Computed values

## CrNbSe4, sheet
PW91 results
net magnetic moment: 0.47 μB per atom

## Ga3Al3AsP5 [P1]
DFT-LDA results
hole mass (harmonic mean over directions): 0.244 m_e

## In3GaSe3S [P3m1], -1.2% (0001) biaxial strain
PBE+D3(BJ) results
strain normal to the (0001) plane: 0.771 %

## B1 BeTe
PBE+D3(BJ) results
formation energy: 0.15 eV per atom

## Cs3AuSe [P63/mmc]
DFT (PBE) results
remark: doubtful: it includes the strain energy of another functional's geometry
formation energy: -0.63 eV per atom

## Ga2YN3 [Immm]
SevenNet-0 (machine-learned potential) results
formation energy: -0.60 eV per atom

## corundum-type In2O3 [R-3c], -1% biaxial strain in the (0001) plane
DFT (PBE) results
calculated smallest direct gap: 1.063 eV
measured: unstrained In2O3 (Ia-3): band gap = 2.6 eV

## MnNiS2 [R-3m]
DFT (PBEsol) results
remark: doubtful
density: 5.260 g/cm³
mean distance to the nearest neighbour: 2.392 Å
lattice constant a: 3.424 Å
lattice constant c: 16.59 Å
mean distance from the S site to its 6 nearest neighbours: 2.413 Å

## WMoV2O8 [Cmmm]
DFT-LDA results
volume: 10.0 Å³ per atom

## Li2TaNbAs2Cl2 [P-6m2]
PBE+D3(BJ) results
density of states within about 0.4 eV of the Fermi level: 0.642 states/eV per atom

## TiO2(B) [C2/m], uniaxial strain ε = -1% along [010]
DFT (PBE) results
longest distance from Ti to its first shell of neighbours: 2.168 Å
mean transverse strain: 0.324 %

## NbRuSi [F-43m], fixed VRuSi cell
DFT (PBEsol) results
density of states within about 0.2 eV of the Fermi level: 1.029 states/eV per atom
mean Fermi velocity: 3.686 10⁵ m/s
Drude plasma energy (mean over directions): 5.407 eV
resistivity times mean free path, ρλ (mean over directions): 6.875 10⁻¹⁶ Ω m²